With DD-RSH-CAM, we obtain for Ta incorporated on the Sc sublattice in C-type scandium sesquioxide (Wyckoff 24d, CN = 6 (O), d$_{avg}$ = 2.12 Å) (remark: spin-orbit coupling matters here, and is left out; less sure for a partly filled d or f shell; the host's gap may be too wide) a (2-/-) level relative to the valence band maximum of 6.58 eV, a (2-/-) level's depth below the conduction band minimum of 0.70 eV, a (3-/2-) level relative to the valence band maximum of 6.97 eV and a (3-/2-) level's depth below the conduction band minimum of 0.31 eV.

Calculations on an O atom (bonded to 1 In, 1 Ga and 1 Zn; 3.73 Å from the defect) at an O vacancy (charge +2; the missing O was bonded to 1 In, 2 Ga and 1 Zn; nearest metals Ga at 2.1 Å, Ga at 2.3 Å, In at 2.7 Å, Ga at 3.0 Å and Zn at 3.0 Å) in amorphous In-Ga-Zn oxide (In:Ga:Zn = 2:1:1) with LAK on r2SCAN geometries (remark: such values missed their lab check; a learned potential made the glass; includes a lasting rearrangement of the glass) yield a ¹⁷O quadrupolar coupling constant C_Q of 4.51 MHz.

With rev-vdW-DF2, we obtain for the elementary step acac* + HCOOH* -> Hacac* + HCOO* on the Rh(100) surface (Hacac: acetylacetone (enol), acac: acetylacetonate) (remark: not checked against measurements) a reaction energy E$_{rxn}$, non-interacting separate adsorbates of -0.71 eV.

Calculations on the gas-phase dissociative ionization e⁻ + Sn(hmds)(OH) → Sn(OH) + hmds⁺ (rearranged) + 2 e⁻ (hmds: bis(trimethylsilyl)amido) with ωB97M-V//ωB97X-D3(BJ) (remark: not checked against measurements) yield a thermochemical reaction threshold ΔE(0 K) of 9.08 eV.

With r2SCAN on HSE06 geometries, we obtain for Y incorporated on the Hf sublattice adjacent to Ti incorporated on the Hf sublattice in hafnium(IV) oxide [Pca2$_1$] (charge 0, spin 1/2, about C1 symmetry, nucleus: Ti with 7 O at 1.88 to 2.29 Å, part of the defect, 2.15 Å from the atom with the most spin) (remark: not checked against measurements; a lower, rearranged state exists; the electron may be partly the host's own; the sign means little, as η is near 1) an e²qQ/h of ⁴⁷Ti of 32.9 MHz.

Calculations on an O atom (bonded to 3 In; to 3 In and 1 Ga without the defect; 3.40 Å from the defect) at interstitial H (charge +1; as a hydroxyl; nearest metals In at 2.4 Å, Zn at 2.6 Å, In at 2.6 Å, In at 2.9 Å and Ga at 3.0 Å) in amorphous In-Ga-Zn-O (In:Ga:Zn = 3:1:1) with r2SCAN meta-GGA (remark: such values missed their lab check; a learned potential made the glass) yield a ¹⁷O quadrupolar coupling constant C_Q of 4.08 MHz and an EFG asymmetry parameter η of 0.24.

With DD-PBE0 on HSE06 geometries, we obtain for Si on Al's site next to interstitial N in wurtzite AlN [P63mc] (charge -1, spin 1/2, about C1 symmetry, nucleus: Al with 4 N at 1.89 to 1.91 Å, 2.69 Å from the atom with the most spin) (remark: this charge is never the stable one; the isotropic part lacks core polarization) a ²⁷Al isotropic hyperfine coupling constant of -2.91 MHz and a b(²⁷Al) = (A$_∥$ − A$_{iso}$)/2 of 6.89 MHz.

Calculations on cleavage through a sheet of interstitial H in the (111) plane of iridium [Fm$\bar{3}$m] (Γ_H = 31.27 nm⁻² (2 per primitive 2D cell), cell charge q = 0, cleaved between atomic planes spaced by 2.22 Å) with RPBE on rescaled r2SCAN geometries (remark: not checked against measurements; the guests by themselves already part the crystal) yield a relaxed W$_{sep}$ (total for the two surfaces) of -0.757 J m-2.

With transition-state theory on HSE06-D3(BJ)//r2SCAN+rVV10 with a CCSD(T) cluster correction, we obtain for the reaction O-H* + O-BF2* → (O)2BF* + HF (later ligand exchange; following O-H* + BF3 → O-BF2* + HF; the grafted B is bonded to one O and one OH of the surface) on a-SiO$_2$ (4.1 OH/nm²) (slab area 1.45 nm² per cell) (remark: r2SCAN+rVV10 missed its lab check on barriers; one patch of a glass that a learned potential made) a log_10 of the elementary rate constant k in s⁻¹ for passage over the barrier at T = 100 °C of -2.2, a log_10 of the elementary rate constant k in s⁻¹ for passage over the barrier at T = 200 °C of 0.8, a log_10 of the elementary rate constant k in s⁻¹ for passage over the barrier at T = 300 °C of 2.8 and a log_10 of the elementary rate constant k in s⁻¹ for passage over the barrier at T = 400 °C of 4.2.

Calculations on the reaction Zr(MeCp)2(CH3)* → Zr(MeCp)2* + CH3* on Al-terminated D023-ZrAl3(110) with rev-vdW-DF2 (remark: this method puts whole depositions too far uphill) yield a reaction energy E$_{rxn}$, non-interacting separate adsorbates of -0.04 eV.

With B3LYP-D4/C-PCM, we obtain for the first transition state in the aqueous cleavage of the In-O bond of In(OH)2(H2O)-OIn(OH)2(H2O) (a cluster model of In2O3) by H2PO4⁻ (3 further explicit waters, etchant at 1 mol/L, a path on which the metal first binds the new group; at this point: In-O forms and H transfer) a distance between the central In and the leaving O of 2.161 Å, an imaginary frequency magnitude of 63 cm^-1, a length of the forming In–O bond of 2.743 Å and an angle between the incoming and leaving groups at the reaction center of 83 deg.

With LAK with a full core hole on r2SCAN geometries, we obtain for a hydroxyl's O at interstitial H (charge +1) in amorphous In-Ga-Zn-O (In:Ga:Zn = 1:4:1) (remark: such values missed their lab check; a learned potential made the glass; some sites include a lasting rearrangement of the glass) a standard deviation (1σ) of the O K-edge absorption centroid shift over 32 sites of 0.29 eV, a shift of the O K-edge absorption centroid relative to the same atom without the defect, mean over the 7 sites bonded to 2 Ga of 0.77 eV, a change in centroid energy of an atom's O K-edge absorption on introducing the defect, averaged over the 6 sites with a first coordination shell of 1 Ga and 1 Zn of 0.98 eV, a change in centroid energy of an atom's O K-edge absorption on introducing the defect, averaged over the 6 sites with a first coordination shell of 1 In and 1 Ga of 1.04 eV, a change in centroid energy of an atom's O K-edge absorption on introducing the defect, averaged over the 3 sites with a first coordination shell of 1 In and 2 Ga of 1.02 eV and an O K-edge XAS centroid shift versus the same atom in the defect-free cell, averaged over 4 sites with 1 In, 1 Ga and 1 Zn neighbours of 0.99 eV.

With r2SCAN meta-GGA, we obtain for interstitial H in amorphous In-Al oxide (In:Al = 2:1) (charge -1, as a hydroxyl whose O is bonded to In at 2.15 Å, In at 2.16 Å, with the next O 1.69 Å from H) (remark: a learned potential made the glass; this method's wavenumbers just missed their lab check) a harmonic O-H stretching frequency of 3398 cm^-1, a R_O-H of 0.977 Å and a Bader charge on H of 0.59 e.

With HISS, we obtain for an O-site vacancy adjacent to Ag incorporated on the Zn sublattice in wurtzite zinc monoxide [P6$_3$mc] (overall spin moment 0 μB when the defect charge is +1, 1 μB when it is 0) (remark: one charge is never the lowest (negative U)) a configuration coordinate displacement ΔQ for the +1/0 transition of 7.22 amu^½ Å and a largest atomic displacement between the +1 and 0 charge states of 0.45 Å.

With r2SCAN meta-GGA, we obtain for an O atom (bonded to 2 In and 1 Ga at 1.84 to 2.17 Å) in amorphous In-Ga oxide (In:Ga = 1:5) (defect-free, quenched sample 5) (remark: such values missed their lab check; a learned potential made the glass) a ¹⁷O quadrupolar coupling constant C_Q of -3.16 MHz and an EFG asymmetry parameter η of 0.75.

Calculations on the A step (close-packed, with a square microfacet) on the Ti-ended (111) surface of titanium(III) nitride [Fm$\bar{3}$m] (single-height step on vicinal (223) with 12.0 Å wide terraces, no reconstruction, PBEsol lowest-energy edge at midpoint chemical potentials, minimum coordination number 3 at N, 1.3 extra N atoms per repeat unit with respect to the bulk and terraces) with r2SCAN+rVV10 on rescaled PBEsol geometries (remark: this method missed its lab check; a single point with large forces left, so relaxing it would change the energy; run without spin, though a magnetic state lies lower; the unreconstructed terrace may be unstable against steps) yield a step formation energy per period at chemical potentials midway between the elemental limits of -995 meV, an E$_{step}$ per unit length (μ midway between the pure-element limits) of -332.3 meV/Å, a step energy per repeat unit under Ti-rich conditions (Δμ_Ti = 0 relative to elemental Ti) of 1732 meV and a step energy per repeat unit under N-rich conditions (Δμ_N = 0 relative to elemental N) of -3722 meV.